Calculated properties

Within HSE06, a Hf–vacancy defect pair (HfGe–VGe) in α-quartz germanium dioxide (space group P3$_{1}$21) (charge -1, spin 1/2, about C1 symmetry, nucleus: Ge with 4 O at 1.70 to 1.78 Å, 4.01 Å from the atom with the most spin) (remark: the isotropic part lacks core polarization) is found to have a ⁷³Ge isotropic HF parameter a of -0.65 MHz and a ⁷³Ge axial hyperfine parameter b (defined by A∥ = a + 2b) of -0.15 MHz.
Within r2SCAN on r2SCAN+rVV10 geometries, the reaction Si-O + HBr → Si-Br + H-O of one molecule with one Si-O bond in a-SiO$_{2}$ (1 OH per 6 Si, Si$_{36}$O$_{75}$H$_{6}$ supercell) (on average for 3 bonds taken as representative) (remark: barely checked against measurements; the glass is a bond-switching model; probably about 0.2 eV too low, to judge by coupled cluster on molecules; at some sites the attacked bond doesn't fully break; at some sites a higher saddle may lie on the way) is found to have a barrier height ΔE‡ relative to the infinitely separated molecule and glass of 2.15 eV and an activation energy relative to the molecule's lowest-energy state next to the bond of 1.76 eV.
Within transition-state theory with Eckart tunneling on ωB97M-V//ωB97X-D3(BJ), the gas-phase addition WOCl4 + HBr → W(OH)BrCl4 (remark: not checked against measurements; may be far slower at low pressure) is found to have a log10 rate constant (cm3 molecule-1 s-1, 100 °C, high-P limit) of -26.7, a log10 rate constant (cm3 molecule-1 s-1, 200 °C, high-P limit) of -24.0, a log10 rate constant (cm3 molecule-1 s-1, 300 °C, high-P limit) of -22.1 and a log10 rate constant (cm3 molecule-1 s-1, 400 °C, high-P limit) of -20.8.
An F atom (bonded to Cl, and to Mg of the surface; one of 2 alike) of intact adsorbed ClF3 on bare MgO(100) (coverage 0.71 per nm²) was studied in r2SCAN ΔSCF on r2SCAN+rVV10 geometries (remark: not checked against measurements; at best metastable, as a reacted form is lower), where its initial-state part of the F 1s shift (relative to F bonded to Cl in gaseous ClF3, F-Cl 1.71 Å) equals -1.33 eV.
Hf-site Fe (FeHf) in hafnium silicate (space group I4$_{1}$/amd) (charge -1, spin 5/2, about D2d symmetry, nucleus: O with 1 Si at 1.61 Å, 1 Hf at 2.06 Å and 1 Fe at 2.32 Å, 2.32 Å from the atom with the most spin, mean of 4 alike) was studied in r2SCAN on HSE06 geometries (remark: in a test radical the isotropic part was over 25% off the all-electron value), where its a$_{iso}$(¹⁷O) equals -7.37 MHz and its uniaxial hyperfine constant b of the oxygen-17 nucleus (A∥ = a + 2b) equals -2.95 MHz.
V_O in a-In-Mg-O (In:Mg = 5:1) was studied in DD-PBE0 (remark: a learned potential made the glass; leaves out levels buried in the valence band; some of its traps are shallow in r2SCAN, and may ionise in a larger cell), where its site-to-site spread (SD) of the occupied defect Kohn-Sham eigenvalue, charge state 0 equals 0.37 eV.
Within harmonic transition-state theory on RPBE//rev-vdW-DF2, the reaction of adsorbed ScBr$_{3}$ with adsorbed hydrogen to form adsorbed ScBr$_{2}$ and adsorbed HBr on Al/Sc-terminated Al$_{3}$Sc(111) carrying 10.3 preadsorbed H atoms per nm² (supercell area of 1.16 nm²) (remark: the layer rearranges into a higher form than its reference, and a lower one may exist; the path's real top is probably higher; only an estimate, as no saddle converged; may be too fast, as any rise to the separated fragments isn't counted) is found to have a base-10 logarithm of the per-site forward rate constant in s⁻¹ at 200 °C and unit coverages of -8.8, a base-10 logarithm of the per-site forward rate constant in s⁻¹ at 300 °C and unit coverages of -4.9 and a base-10 logarithm of the per-site forward rate constant in s⁻¹ at 400 °C and unit coverages of -2.1.
Within r2SCAN, a Ga atom (neighbours O at 1.86, 1.86, 1.88, 2.09 and 2.14 Å; nearest metal Ga at 3.22 Å; 6.81 Å from the defect) at an O vacancy holding one H (charge 0; as H on metal; the missing O was bonded to 1 In and 2 Ga; nearest metals Ga at 1.7 Å, Ga at 1.7 Å, Zn at 2.9 Å, In at 3.4 Å and Zn at 3.5 Å) in a-InGaZnO$_{4}$ obtained at a quenching rate of 270 K ps⁻¹ (remark: not checked against measurements; a learned potential made the glass; this method's Ga and In couplings were 30 to 70% too small in two measured radicals; the isotropic part lacks core polarization; this form is never the stable one in HSE06) is found to have an a$_{iso}$ for ⁶⁹Ga of 53.3 MHz, a smallest-magnitude principal component of the ⁶⁹Ga HFC tensor of 51.3 MHz, a gallium-69 principal hyperfine parameter A of intermediate magnitude of 51.4 MHz and a principal ⁶⁹Ga hyperfine coupling constant of largest magnitude of 57.1 MHz.
Within harmonic transition-state theory on optB88-vdW//rev-vdW-DF2, the splitting of surface-bound WOCl$_{4}$ into adsorbed WOCl$_{3}$ and one chlorine adatom on the silicon-terminated (112) face of tetragonal WSi$_{2}$ precovered with 18.5 tungsten atoms per square nanometer (supercell area of 1.24 nm²) (remark: the same calculation in rev-vdW-DF2 missed its lab check on clean surfaces' barriers; an adsorbed state may be short-lived; it may split as it lands; the layer is metastable; may be too fast, as any rise to the separated fragments isn't counted; further bonds break past the saddle) is found to have a base-10 logarithm of the forward reaction rate constant in s⁻¹ at 200 °C of 12.6, a base-10 logarithm of the forward reaction rate constant in s⁻¹ at 300 °C of 12.6 and a base-10 logarithm of the forward reaction rate constant in s⁻¹ at 400 °C of 12.7.
The reaction SiH4(g) → SiH3* + H* (dissociative adsorption) at the two atoms of one dimer (bare As and bare As) on c(4×4)β reconstruction of clean AlAs(001) (dimer in the middle of its block, 1.28 nm² surface cell) was studied in RPBE//r2SCAN+rVV10 (remark: r2SCAN+rVV10 missed its lab check on barriers; other bonds change too), where its E$_{a}$,rev equals 0.57 eV.
Within PBEsol on rescaled r2SCAN geometries, an Ar interstitial defect (Ar$_\text{i}$) in tungsten (space group Im$\bar{3}$m) (p(Ar) = 1 bar, compound formation neglected) (remark: not checked against measurements; the small cell strains the interstitial, raising its energy) is found to have a log10 of the argon solubility (atoms per host atom) at 100 °C of -202.6, a log10 of the argon solubility (atoms per host atom) at 400 °C of -115.3 and a log10 of the argon solubility (atoms per host atom) at 800 °C of -74.8.
a polar o-phase (Pca21) HfO$_{2}$ (101) film with 8 layers of metal ions and vacuum on both sides (polar c direction, ε$_{∥}$ = -1.5% (biaxial), both faces bare) was studied in one-shot HSE06 on r2SCAN+rVV10 orbitals and geometries (remark: not checked against measurements; it may have no barrier to the lower form; only metastable; the k-mesh can miss a band edge), where its bulk-based EA of the positively polarized surface equals -0.05 eV and its depth of the bulk conduction band minimum below the vacuum level of the negative polar face equals 2.82 eV.
Within HSE06, a Hf–vacancy defect pair (HfAl–VAl) in theta-alumina (charge -1, spin 1/2, on the Al site with 4 O at a mean 1.77 Å and the Al site with 6 O at a mean 1.93 Å, about Cs symmetry, nucleus: Al with 6 O at 1.84 to 2.05 Å, 1.89 Å from the atom with the most spin, mean of 2 alike) (remark: the isotropic part lacks core polarization) is found to have a principal ²⁷Al hyperfine coupling of smallest magnitude of -22.0 MHz, an intermediate-magnitude principal component of A(²⁷Al) of -25.5 MHz and a principal ²⁷Al hyperfine coupling of largest magnitude of -25.7 MHz.
The bound Ar–vacancy pair, with the vacancy on the Al site, in platinum dialuminide (space group Fm$\bar{3}$m) (Ar adjacent to 4 Pt and 6 Al) was studied in r2SCAN (remark: not checked against measurements; the lowest interstitial has a host atom off its site, which may take a high barrier to reach; in the undisturbed crystal it would dissolve less, bind to vacancies much more strongly and perhaps move faster), where its E$_{b}$ of interstitial Ar to the vacancy (no ZPE, E$_{b}$ > 0 for attraction) equals 1.13 eV and its vacancy trapping energy of interstitial argon with zero-point correction (positive when trapping is favorable) equals 1.12 eV.
Within PBEsol ΔSCF on r2SCAN+rVV10 geometries, a C atom (in C8H22HfN3; bonded to 2 H, N and C; one of 4 alike) of the adsorbed product of the step O-Hf(NEt2)3* + NH3 → O-Hf(NH2)(NEt2)2* + HNEt2 (earlier: Hf(NEt2)4 binds at O-H and loses NEt2 as HNEt2) on (101)-oriented α-cristobalite SiO$_{2}$ with a single-silanol surface concentration of 4.9 × 10¹⁴ cm⁻² (coverage 0.61 × 10¹⁴ cm⁻²) (remark: not checked against measurements; the product may have lower forms) is found to have a core-level C 1s binding-energy shift (relative to C bonded to 2 H, N and C in gaseous Hf(NEt2)4, a mean over 8 such atoms) of 0.08 eV.
Within HSE06 on r2SCAN geometries, a Ga atom (bonded to 5 O; 3.26 Å from the defect) at an O vacancy with one H 6.8 Å away (charge +1; as H on metal; the missing O was bonded to 2 In, 1 Ga and 1 Zn; the metals nearest to the vacant site are Zn at 1.9 Å, In at 1.9 Å, Ga at 2.3 Å, In at 2.5 Å and In at 3.4 Å) in a-In–Ga–Zn–O with cation ratio In:Ga:Zn = 3:2:1 (remark: such values missed their lab check; a learned potential made the glass; includes a lasting rearrangement of the glass) is found to have a quadrupole interaction constant C_Q of the ⁷¹Ga nucleus of 10.2 MHz.
Within RPBE, B diffusion along the Σ11 (332)[1-10] symmetric tilt grain boundary in bcc Mo (remark: the same calculation in r2SCAN missed its lab check) is found to have an interstitial B migration energy along [1$\bar{1}$0] of 1.97 eV and an interstitial B migration energy along [11$\bar{3}$] of 0.83 eV.
the first intermediate for cleavage by aqueous F⁻ of the Si–O bond joining SiF$_{3}$ to OSiH$_{3}$ in a SiO$_{2}$ cluster model (2 further explicit waters, etchant at 1 mol/L, associative path; at this point: adduct) was studied in ωB97M-V/SMD//B3LYP-D4, where its Si–O(leaving group) Wiberg bond index equals 0.67, its IAO-derived charge of the silicon center equals 2.05 e and its leaving O atom charge (IAO) equals -1.02 e.
Within LC-ωPBE-D3(BJ)/SMD//B3LYP-D4 with no outer waters and a literature proton hydration energy, the aqueous equilibrium [TaO(C2H4NO2)2(OH)(H2O)] ⇌ [TaO(C2H4NO2)2(OH)2]⁻ + H⁺ (ligand, in any protonation state: glycinate) (remark: the same calculation in ωB97M-V/SMD missed its lab check; the method's mean absolute error on like measurements is 4.1 log units) is found to have a pK_a at 25 °C of 9.6.
An ordered monolayer of the carboxylic acid C12H24O3 (R-COOH → RCOO* + ½ H2, R = 11-hydroxyundecyl) on bare Rh(111) (4.02 molecules per nm², 1 per cell) was studied in rev-vdW-DF2 (remark: this kind of calculation missed its lab check; such changes were mostly too negative), where its work-function modification Δϕ due to the coating equals -1.93 eV.
Within detailed balance with unit sticking on rev-vdW-DF2, Al(CH3CH(CH2)CH3)I2 adsorbed on Al/Cu-terminated θ-CuAl2(101) (remark: this method missed its lab check on binding energies; some starts fell apart, so it may be short-lived) is found to have a log10 of the rate constant for desorption in s⁻¹ at 200 °C of -2.0, a log10 of the rate constant for desorption in s⁻¹ at 300 °C of 1.4 and a log10 of the rate constant for desorption in s⁻¹ at 400 °C of 3.8.
the Si$_{3}$H$_{8}$* + F* → SiH$_{3}$SiH$_{2}$SiH$_{2}$* + HF* reaction on the (131) facet of C54-phase TiSi$_{2}$ (Si/Ti-terminated, a < b < c) was studied in r2SCAN+rVV10//rev-vdW-DF2 (remark: not checked against measurements; a bond is so stretched that an adsorbate may be little more than its pieces), where its ΔE$_{rxn}$ (species adsorbed separately) equals 0.92 eV.
Within r2SCAN+rVV10//rev-vdW-DF2, the reaction Hf(NH3)F2* → Hf(NH3)F* + F* on Hf/N-terminated HfN(100) (remark: this method puts whole depositions too far uphill) is found to have a ΔE$_{rxn}$ (species adsorbed separately) of 0.95 eV.
cobalt aluminide (space group Pm$\bar{3}$m) (tensile axis ∥ [100], all other σ$_{ij}$ = 0) was studied in r2SCAN (remark: run without spin, though a magnetic state lies lower at the highest stress; past the first instability in r2SCAN), where its E$_{strain}$ at tensile strain ε = 42.5% equals 567.5 meV per atom, its E$_{strain}$ at tensile strain ε = 45% equals 624.9 meV per atom, its E$_{strain}$ at tensile strain ε = 47.5% equals 684.8 meV per atom, its E$_{strain}$ at tensile strain ε = 50% equals 746.7 meV per atom, its E$_{strain}$ at tensile strain ε = 52.5% equals 810.4 meV per atom and its E$_{strain}$ at tensile strain ε = 55% equals 875.5 meV per atom.